At the r2SCAN's bands fitted to HSE06's (with spin-orbit coupling) level, rhombohedral InGeSe (R-3m) shows a HSE06 band gap of the underlying bands, including spin–orbit coupling of 0.72 eV.
At the r2SCAN+rVV10 level, In5As3Se3 (Pmm2) shows a calculated minimum direct band gap of 0.40 eV.
At the r2SCAN level, cubic MgSiO3 perovskite shows a calculated energy gap of 3.49 eV. Measurements on MgSiO3 (enstatite, Pbca) find a band gap of 8.8 eV (300 K, normal-incidence specular reflectance).
At the r2SCAN+rVV10 level, dreyerite (VBiO4) shows a largest longitudinal-mode acousto-optic figure of merit of 9.03 10⁻¹⁵ s³/kg, a largest Brillouin scattering figure of merit n⁷p²/ρv of 448 10⁻⁹ m² s/kg, a pressure coefficient of the mean refractive index of 5.35 10⁻³ per GPa and a maximum stress-optic coefficient of 42.42 per TPa.